First-principles data

compound & symmetry & functional & remark & cell volume per atom [Å3/atom] \\
\hline
Sr$_2$CoAuP$_2$ & P-6m2 & HSE06 & doubtful & 22.5 \\
YMnF6 & Fm-3m & LDA & - & 16.4 \\